* ReCs2O2S2 (space group #15): hybrid DFT (HSE06) theoretical minimum direct band gap 1.77 eV
* Sc3Pd2Ga4 (space group C2/m): DFT (r2SCAN) volume-specific absorption cross-section σ_abs/V of a small sphere in H₂O (400–700 nm) 18 μm²/μm³, volume-specific absorption cross-section σ_abs/V of a small sphere in H₂O (700–1350 nm) 5.2 μm²/μm³
* CuPtAsSe2 (space group Cmc21): DFT (r2SCAN) real part of the dielectric function at 633 nm 8.7, ε2 at 633 nm 18
* Al4V2Sc (space group #139): DFT (r2SCAN) Sc 3d partial density of states at the Fermi level per eV per Sc atom 0.74, V 3d partial density of states at the Fermi level per eV per V atom 0.51, Al 3p partial density of states at the Fermi level per eV per Al atom 0.14
* Y2MgIr3Si4 (space group P-4m2): DFT (r2SCAN) bare plasma frequency ωpl 4.32 eV, root-mean-square Fermi velocity 5.44 ×10⁵ m/s, interconnect figure of merit ρλ 14.9 ×10⁻¹⁶ Ω m², ωp,min 2.72 eV, largest principal plasma frequency 4.93 eV, ρ0λ along the best axis 11.6 ×10⁻¹⁶ Ω m²
* CaBa2C6O6N6 (space group #148): DFT (r2SCAN) magnitude of the Ca quadrupole coupling constant 2.82 MHz, frequency of the uppermost Ca NQR line 0.604 MHz, EFG tensor eigenvalue Vzz for C 3.10 ×10²¹ V/m², electric field gradient asymmetry η at the carbon nucleus 0.17, EFG tensor eigenvalue Vzz for O 12.1 ×10²¹ V/m², electric field gradient asymmetry η at the oxygen nucleus 0.94
* AlCu3Sc4 (space group #123): DFT (r2SCAN) ε2 at 3 eV excluding the intraband (Drude) term 9.6, ε2 at 5 eV excluding the intraband (Drude) term 9.5
* TaK2FrPo4 (space group #121): r2SCAN shifted to the HSE06 gap with spin–orbit coupling theoretical absorption threshold measured from the band-gap energy 0.05 eV, energy at which direct absorption first reaches 10 per micrometre 1.96 eV, direct contribution to the absorption coefficient at 589 nm 14 per μm, ideal PCE at 0.5 μm absorber thickness (direct transitions only) 31.6 %